PBEsol predicts that the band of the Hf-Cl stretch of Cl bonded to Hf (the higher in wavenumber of 2 such; one mode per cell) at the reacting site after the step Ge-O-H* + HfCl4 → Ge-O-HfCl3* + HCl (earlier: GeCl4 binds at O-H and loses Cl as HCl, then H2O replaces the grafted group's Cl with OH, releasing HCl (three times)) on α-cristobalite SiO2(101) with a single-silanol density of 4.9 nm⁻² (supercell cross-section 1.6 nm²) (remark: such values missed their lab check in r2SCAN+rVV10; the product may have lower forms; less sure, as it couples to atoms that were held) has an ω_harm of 393 1/cm. HISS + one-dimensional multiphonon theory with HSE06 coupling gives Sr on Hf's site in HfO2 (Pca21) (net spin 2 μB at charge +2 and 1 μB at charge +1, in a metastable form at charge +1) (remark: the same atoms are lower as another defect; such values missed their lab check badly, and real capture can be far faster) a direct MPE hole capture cross section at 300 K (initial charge +1) of 1.9e-16 cm². rev-vdW-DF2 on r²SCAN+rVV10 geometries predicts that the reaction Si-O + HCl → Si-Cl + H-O of one molecule with one Si-O bond in borophosphosilicate glass with three B and two P to 14 Si (modelled as Si28B6P4O75) (at the bond with the lowest transition state found) (remark: barely checked against measurements; the glass is a bond-switching model; probably about 0.2 eV too low, to judge by coupled cluster on molecules; a higher saddle may lie on the way) has an activation barrier ΔE‡ referenced to the molecule's most stable precursor state at the bond of 1.21 eV. TASK predicts that Si on Ga's site near the interface of Si3N4 on the polar faces of GaN (5.9 Å into the GaN from interface 1, the Ga face, (0001), of GaN against Si3N4) (remark: one site in one model; shallow levels aren't counted) has a lowest-energy charge state over the entire GaN bandgap of 1 e. transition-state theory on r²SCAN+rVV10 predicts that a Zr monomer on Cu(100) (remark: this method missed its lab check on barriers) has a site-to-site jump frequency per path along the easiest direction at 25 °C of 22000 s⁻¹, a site-to-site jump frequency per path along the easiest direction at 100 °C of 940000 s⁻¹, a site-to-site jump frequency per path along the easiest direction at 250 °C of 6.8e+07 s⁻¹ and a site-to-site jump frequency per path along the easiest direction at 400 °C of 7.3e+08 s⁻¹. r²SCAN on r²SCAN+rVV10 geometries gives an F atom (in F2S, which has no bond to the surface; bonded to S; one of 2 alike) of reacted SF4 (split into F2S (with no bond to the surface) and 2 × F (on Si)) on chlorine-passivated Si(100)-2×1 surface with a single Cl on every dimer atom (adsorbate coverage of 0.85 per nm²) (remark: other products may be lower; less sure, as electrons probably drifted into a level that the hole pulls down) a final-state Bader charge of F, including the core-hole charge of 0.04 e and a Bader electron gain ΔN of the adsorbate in response to core ionization (overestimates the transferred charge) of 0.21. LDA gives wurtzite-type GaN with strontium substituted on 16.7% and tin on 16.7% of the cation sites (σ = 0, monodomain, single SQS configuration, Ga32Sr8Sn8N48) (remark: not checked against measurements; the gap is narrow, which makes responses unsure; linear only in small strains; functionals disagree widely) an e33 of 0.67 C/m2. transition-state theory with Eckart tunneling on ωB97M-V//ωB97X-D3(BJ) predicts that the gas-phase protolysis YCl3 + HCOOH → Y(HCOO)Cl2 + HCl (remark: this method missed its lab check on rates; in ωB97M-V at 300 °C it's limited by collisions, so only an upper bound; overstated, as the saddle lies below the reactants) has a log10 k_HPL at 100 °C (k in cm³/molecule/s) of -9.4, a log10 k_HPL at 200 °C (k in cm³/molecule/s) of -9.4, a log10 k_HPL at 300 °C (k in cm³/molecule/s) of -9.4 and a log10 k_HPL at 400 °C (k in cm³/molecule/s) of -9.4.